Computed values

PET-OMAD-S (machine-learned potential) predicts that Hf₂Ga (I4/mmm, tetragonal) has a formation energy of -0.3 eV/atom. MS-B86bl predicts that α-AuTi₃ has a formation energy of -0.3 eV/atom. optB88-vdW predicts that Ti₂S (P6₃/mmc, hexagonal) has a formation energy of -1.2 eV/atom. DFT-LDA predicts that SrAgPtSi₂ (I-4m2, tetragonal) has a formation energy of -0.6 eV/atom. r2SCAN meta-GGA predicts that Mg₂Pb₂SnS₅ (R3m, rhombohedral) has a formation energy of -1.0 eV/atom. SevenNet-l3i5 (machine-learned potential) predicts that Ti₅In (P-62m, hexagonal) has a formation energy of -0.1 eV/atom. HSE06 hybrid DFT predicts that BaCu (P6₃/mmc, hexagonal) has a formation energy of -0.1 eV/atom. HSE06 hybrid DFT predicts that Ag₃O (P-31m, trigonal) has a formation energy of 0.0 eV/atom. DFT-LDA gives ordered In₀.₂₅Ga₀.₂₅Al₀.₅As₀.₅Sb₀.₅ (P2, monoclinic) (remark: doubtful: it includes the strain energy of another functional's geometry) a formation energy of -0.2 eV/atom. DFT-LDA predicts that TiRuGe (P6₃/mmc, hexagonal) (remark: doubtful: it includes the strain energy of another functional's geometry) has a formation energy of -0.6 eV/atom. TPSS predicts that Ca₃GaO (Pm-3m, cubic) has a formation energy of -1.4 eV/atom. r2SCAN meta-GGA gives La6Zr3O2 (I4/mmm) a formation energy of -0.6 eV/atom. PET-OMAD-S (machine-learned potential) gives In₄PBiSb₂ (R3m, rhombohedral) a formation energy of 0.0 eV/atom. PET-MAD-S 1.6 (machine-learned potential) predicts that Ba₄Zn₂BiAsSb₂ (Pm, monoclinic) has a formation energy of -1.0 eV/atom. WC gives ordered Ba₀.₅Sr₁.₅PtI (Pm, monoclinic) (remark: doubtful: it includes the strain energy of another functional's geometry) a formation energy of -1.2 eV/atom. MACE-MPA-0 (machine-learned potential) gives BaRuN (P4₂/mmc, tetragonal) a formation energy of -0.2 eV/atom. SevenNet-l3i5 (machine-learned potential) gives YSc2GaN (P4/mmm) a formation energy of -1.1 eV/atom. r2SCAN meta-GGA predicts that SrCaMgPSb (Cmc2₁, orthorhombic) has a formation energy of -1.2 eV/atom. HSE06 hybrid DFT predicts that ZrSnS₂Se₂ (P-3m1, trigonal) (remark: doubtful: it includes the strain energy of another functional's geometry) has a formation energy of -1.0 eV/atom. MACE-MPA-0 (machine-learned potential) gives ordered PbS₀.₇₅Se₀.₂₅ (P4/mmm, tetragonal) a formation energy of -0.5 eV/atom. DFT (PBEsol) gives FrAu₂CuTe₂ (C2/m, monoclinic) a formation energy of -0.3 eV/atom. DFT (PBEsol) gives Sn2Bi2Te5 (Cm) a formation energy of -0.2 eV/atom. WC gives YRuAl (P-62m) a formation energy of -0.5 eV/atom. DFT (PBEsol) gives LaAgTe (P4/nmm, tetragonal) a formation energy of -0.9 eV/atom. r2SCAN meta-GGA predicts that CaCu2O3 (Pmmn) has a formation energy of -1.5 eV/atom. DFT (PBEsol) gives LaPtSb (I4₁md, tetragonal) a formation energy of -1.1 eV/atom. DFT (PBEsol) predicts that ordered Li₀.₅Rb₀.₅NaSe (P4mm, tetragonal) has a formation energy of -1.0 eV/atom. optB86b-vdW gives ScZrRh6 (P4/mmm) (remark: doubtful: it includes the strain energy of another functional's geometry) a formation energy of -0.7 eV/atom. r2SCAN+rVV10 gives W₆RuCo (Pm-3, cubic) a formation energy of 0.2 eV/atom. DFT (PBEsol) predicts that La₂Pd₂PNO₂ (P4mm, tetragonal) has a formation energy of -1.6 eV/atom. AM05 predicts that CuGa₃P₂Te₂ (P-4m2, tetragonal) has a formation energy of -0.3 eV/atom. TM predicts that Mn₂Fe (C2/c, monoclinic) (remark: doubtful: it includes the strain energy of another functional's geometry) has a formation energy of 0.1 eV/atom.